Computed values

At the DFT (PBEsol) level, an In atom occupying a Pd lattice site in tetragonal CaPdAl₆ (space group P4/mmm, tetragonal) (1/4 substitution) shows a substitutional energy of 3.0 eV.
At the DFT (PBEsol) level, a Cl atom occupying a S lattice site (site 1 of 4) in triclinic Cd₅ZnS₄Se₂ (space group P1, triclinic) (1/8 substitution) shows a substitutional energy of 0.6 eV.
According to r2SCAN meta-GGA, N substituting for C (next to 5 Nb and 1 Ti) in TiNb2WC2 (space group Pm) (1 in 8) has a substitutional energy of -1.6 eV.
According to r2SCAN meta-GGA, an Al atom occupying a Cd lattice site in monoclinic ordered Cd₀.₂₅Hg₀.₂₅Zn₀.₅S (space group Pm, monoclinic) (1/4 substitution) has a substitutional energy of -0.2 eV.
According to PET-OMat-S (machine-learned potential), a Zn atom occupying a Sn lattice site (6-fold site) in rhombohedral Ir₂PdSn₄ (space group R3̄m, rhombohedral) (1/16 substitution) has a substitutional energy of 0.8 eV.
At the HSE06+D3(BJ) level, P substituting for S (site 4 of 7) in Hf3ZrS7Te (space group P3m1) (1 in 28) shows a substitutional energy of 3.1 eV.
According to HSE06 hybrid DFT, a Ga atom occupying a Co lattice site in cubic NbCoCuIn (space group F4̄3m, cubic) (1/8 substitution) (remark: doubtful: it includes the strain energy of another functional's geometry) has a substitutional energy of 0.8 eV.
At the vdW-DF2 level, a Fe atom occupying a Mo lattice site (next to 4 Mo, 1 Ta and 3 Ti) in orthorhombic Ti₃TaMo₈ (space group Immm, orthorhombic) (1/24 substitution) shows a substitutional energy of 0.2 eV.
At the HSE06 hybrid DFT level, a Ta atom occupying a vanadium lattice site (site 3 of 3) in trigonal V₁₀Si₆C (space group P3̄1m, trigonal) (1/20 substitution) shows a substitutional energy of -0.2 eV.
According to optPBE-vdW, a Br atom occupying a Cl lattice site in matlockite-type CaHCl (1/16 substitution) (remark: doubtful: it includes the strain energy of another functional's geometry) has a substitutional energy of 0.6 eV.
At the PET-MAD-S 1.6 (machine-learned potential) level, a W atom occupying a Ta lattice site in tetragonal ordered Hf₀.₅Zr₀.₅TaGe (space group I4mm, tetragonal) (1/10 substitution) shows a substitutional energy of 0.5 eV.
According to DFT (PBEsol), a N atom occupying an O lattice site (site 4 of 8) in monoclinic ordered Hf₀.₅Ti₀.₅NbO₄ (space group Pm, monoclinic) (1/16 substitution) (remark: doubtful) has a substitutional energy of 2.4 eV.
According to optPBE-vdW, a N atom occupying a C lattice site (next to 3 Ta and 3 Ti) in trigonal TaTi₂C₃ (space group P3̄m1, trigonal) (1/12 substitution) (remark: doubtful: it includes the strain energy of another functional's geometry) has a substitutional energy of -1.4 eV.
According to PET-OMat-S (machine-learned potential), La substituting for Ba (11-fold site) in Ba2InTe4 (space group P21/m) (1 in 8) has a substitutional energy of -0.2 eV.
At the DFT (PBEsol) level, a Zn atom occupying a Ga lattice site in hexagonal Ti₄GaGeN₂ (space group P6̄m2, hexagonal) (1/4 substitution) shows a substitutional energy of 0.7 eV.
According to r2SCAN+SOC, an Y atom occupying a Ti lattice site in cubic Ti₂C (space group Fd3̄m, cubic) (1/32 substitution) has a substitutional energy of 1.6 eV.
At the r2SCAN+SOC level, a Cu atom occupying a Zn lattice site (site 1 of 2) in tetragonal ordered Cd₀.₄Zn₀.₆Se (space group I4̄m2, tetragonal) (1/9 substitution) (remark: doubtful: it includes the strain energy of another functional's geometry) shows a substitutional energy of 1.8 eV.
At the SG4 level, a Nb atom occupying a Cd lattice site in tetragonal CdIn₂O₄ (space group I4₁/amd, tetragonal) (1/4 substitution) shows a substitutional energy of -0.7 eV.
According to DFT (PBEsol), a P atom occupying a Se lattice site in tetragonal Ti₅Se₄ (space group I4/m, tetragonal) (1/12 substitution) has a substitutional energy of 0.3 eV.
According to r2SCAN+rVV10, an O atom occupying a B lattice site in hexagonal YFeCo₃B (space group P6/mmm, hexagonal) (1/6 substitution) (remark: doubtful: it includes the strain energy of another functional's geometry) has a substitutional energy of 0.0 eV.
At the r2SCAN+SOC level, an In atom occupying a Ga lattice site (5-fold site) in tetragonal LaGa₆ (space group P4/nbm, tetragonal) (1/24 substitution) (remark: doubtful: it includes the strain energy of another functional's geometry) shows a substitutional energy of 0.4 eV.
At the SevenNet-0 (machine-learned potential) level, a Sn atom occupying a Bi lattice site in monoclinic Cu₂BiO₄ (space group C2/c, monoclinic) (1/4 substitution) shows a substitutional energy of -0.7 eV.
According to vdW-DF, a S atom occupying an O lattice site (next to 2 Al) in tetragonal Sr₃Al₂O₆ (space group I4/mmm, tetragonal) (1/24 substitution) (remark: doubtful: it includes the strain energy of another functional's geometry) has a substitutional energy of 4.4 eV.
At the HSE06 hybrid DFT level, C substituting for O (site 1 of 4) in Mg2SiO4 (space group Cmc21) (1 in 24) shows a substitutional energy of 8.5 eV.